Calculations on PbCdRhIr in F-43m, #216 (on the lattice of IrRhCdGa) with r²SCAN yield an average nearest-neighbor distance of 2.690 Å and an average Pb-site bond length (8 nearest neighbors) of 2.690 Å.
Calculations on Rb2KTlCl4 in P2/m with N12 yield a lowest zone-center optical phonon frequency (negative if imaginary) of -97.94 cm⁻¹, a ⟨ε∞⟩ of 2.594 and a zero-frequency electronic refractive index (directional average) of 1.610.
Calculations on SnFr2Cl4 in I4/mmm, #139 with PET-MAD-S 1.6 (machine-learned potential) yield a bulk elastic modulus of 20 GPa.
With r²SCAN, we obtain for Mg3CaSe4 in Cm, #8 (-3.6% uniaxial strain along [010]) a calculated electronic band gap of 3.10 eV.
With vdW-DF3-opt1, we obtain for ZrSn2O6 in P-31m a mean atomic volume of 12.3 Å³ per atom.
Calculations on MgS (magnesium sulfide) in P4_2/mnm, #136 with SCAN+rVV10 yield a calculated electronic band gap of 4.04 eV.
With GGA-PBEsol, we obtain for Sc3In3Ga2N8 in P2/m a G_VRH of 102.8 GPa, a VRH Young's modulus of 263.1 GPa, a ν (Hill average) of 0.280, a speed of sound (longitudinal, polycrystalline) of 7.069 km s⁻¹ and a transverse elastic wave velocity in the polycrystal of 3.910 km s⁻¹.
With mBEEF, we obtain for Cu2MgSiS4 in I-42m, #121 (+2.25% biaxial strain in the (001) plane) an E_strained − E_unstrained of 6.368 meV per atom and an average of the two in-plane principal stresses (tension taken as positive) of 2.566 GPa.
With HSE06, we obtain for InZrHf in P6_3/mmc, #194 an electronic DOS in a window of about ±0.4 eV centered on the Fermi energy of 0.757 states/eV per atom, a G_VRH of 53.90 GPa, a VRH Young's modulus of 138.8 GPa, a C11 of 186.5 GPa, a C12 of 103.7 GPa and a C13 of 48.18 GPa.
Calculations on Al3Ga2IrSc3 in P-62m, #189 with r²SCAN yield a mean atomic volume of 17.6 Å³ per atom.
With GGA-PBEsol, we obtain for Co3Ag2Cu in C2/m a lowest zone-center optical phonon frequency (negative if imaginary) of 96.31 cm⁻¹.
Calculations on Be2STe in I-42d (+3.6% biaxial strain in the (001) plane) with GGA-PBEsol yield a lowest zone-center optical phonon frequency (negative if imaginary) of 119.8 cm⁻¹, a ⟨ε∞⟩ of 6.756, a zero-frequency electronic refractive index (directional average) of 2.599 and an extraordinary minus ordinary refractive index of -0.050.
Calculations on Ni3PdSi4 in Amm2, #38 with SevenNet-0 (machine-learned potential) (remark: without LO-TO splitting) yield a maximum zone-center phonon frequency (no LO-TO splitting) of 398 cm⁻¹.
Calculations on Cu4ZnRh in F-43m, #216 with MS-B86bl yield a mean atomic volume of 12.4 Å³ per atom.
With AM05, we obtain for InPdTi in Cmcm, #63 (on the lattice of HfPdIn) a magnetization M of 0.10 μB/atom.
Calculations on ordered Mg0.75Zn0.25Te in P-43m, #215 (+1.5% biaxial strain in the (111) plane) with GGA-PBEsol yield a mean atomic volume of 32.5 Å³ per atom.